Calculated properties

Li₂Ge₂S₃ (#12) by GGA-PBEsol -> formation energy per atom -0.69 eV/atom
CsPtO₆I (#149) by MACE-MPA-0 (machine-learned potential) -> formation energy per atom -0.87 eV/atom
Cu₃AgCd₂Si₂Se₄Te₄ (#5) by r2SCAN meta-GGA -> formation energy per atom -0.33 eV/atom
ZrSiS₄ (#88) by GGA-PBEsol -> formation energy per atom -1.00 eV/atom
CrFe3 (R-3m) by GGA-PBEsol -> formation energy per atom 0.06 eV/atom
BaPtGe (#198) by r2SCAN meta-GGA -> formation energy per atom -1.03 eV/atom
Ba₂HfZrF₁₂ (#21) by WC (remark: doubtful: it includes the strain energy of another functional's geometry) -> formation energy per atom -3.90 eV/atom
AgAl₂Te₄ (#111) by AM05 -> formation energy per atom -0.25 eV/atom
UGa₃ (#221) by r2SCAN meta-GGA -> formation energy per atom -0.40 eV/atom; vs observed: formation enthalpy = -102 kJ/mol (Cu3Au type, 298 K, dynamic differential calorimetry)
BaReF6 (R-3m) by TM -> formation energy per atom -2.85 eV/atom
CsInTe (#63) by HSE06 hybrid DFT (remark: doubtful: it includes the strain energy of another functional's geometry) -> formation energy per atom -0.77 eV/atom
LiAgCuTaTe₄ (#16) by GAM (remark: doubtful: it includes the strain energy of another functional's geometry) -> formation energy per atom -0.19 eV/atom
In₆AlAs₆Bi (#160) by SevenNet-l3i5 (machine-learned potential) -> formation energy per atom -0.18 eV/atom
HfTe (P-6m2) by SCAN -> formation energy per atom -0.71 eV/atom
V₂Fe (#164) by RPA@r²SCAN (remark: doubtful: it includes the strain energy of another functional's geometry) -> formation energy per atom -0.03 eV/atom
Mn₃Fe₃Pt₂Ni₂ (#99) by GGA-PBEsol -> formation energy per atom -0.02 eV/atom
BaTiRuO6 (P-31m) by optPBE-vdW (remark: doubtful: it includes the strain energy of another functional's geometry) -> formation energy per atom -2.25 eV/atom
LaOH (#166) by r2SCAN meta-GGA -> formation energy per atom -2.45 eV/atom
Mg2ZrRu4Ge (P4/mmm) by r2SCAN meta-GGA -> formation energy per atom -0.26 eV/atom
Sc3As2Te (P-3m1) by HSE06 hybrid DFT (remark: doubtful: it includes the strain energy of another functional's geometry) -> formation energy per atom -1.56 eV/atom
In₄CdS₃ (#13) by GGA-PBEsol -> formation energy per atom -0.31 eV/atom
ordered Hf₁.₅Zr₂.₅Zn (#38) by rMS-RPBEl (remark: doubtful: it includes the strain energy of another functional's geometry) -> formation energy per atom -0.08 eV/atom
MgZn₄S₃Se₂ (#44) by r²SCAN+SOC (remark: doubtful: it includes the strain energy of another functional's geometry) -> formation energy per atom -1.05 eV/atom
La₂Y₃ScO₉ (#156) by HSE06 hybrid DFT -> formation energy per atom -3.60 eV/atom
Pb₃Mg₂S₅ (#12) by r2SCAN meta-GGA -> formation energy per atom -0.99 eV/atom
FeBiO (#166) by r2SCAN meta-GGA -> formation energy per atom -0.67 eV/atom
AlBiO3 (C2/m) by HSE06 hybrid DFT -> formation energy per atom -2.10 eV/atom
anatase-type ZrO2 (I41/amd) by RPA@r²SCAN -> formation energy per atom -3.62 eV/atom; vs observed: ZrO2 (baddeleyite, P21/c): formation enthalpy = -258.2 kcal/mol
chalcopyrite AgGaTe₂ by GGA-PBEsol -> formation energy per atom -0.24 eV/atom; vs observed: formation enthalpy = -140.2 kJ/mol
EuPd (Cmcm) by r2SCAN meta-GGA (remark: doubtful: it includes the strain energy of another functional's geometry) -> formation energy per atom -0.74 eV/atom
Mg3Y4Sn (R-3m) by HSE06 hybrid DFT (remark: doubtful: it includes the strain energy of another functional's geometry) -> formation energy per atom -0.35 eV/atom
Fe7Pt2Pd5 (P4/mmm) by AM05 (remark: doubtful: it includes the strain energy of another functional's geometry) -> formation energy per atom -0.08 eV/atom